Calculated properties

InCu$_7$O$_4$ (space group C2/m), -3% equibiaxial strain in (001) by r2SCAN (remark: doubtful) → lowest optical phonon at the zone centre (negative if imaginary) 31.72 cm⁻¹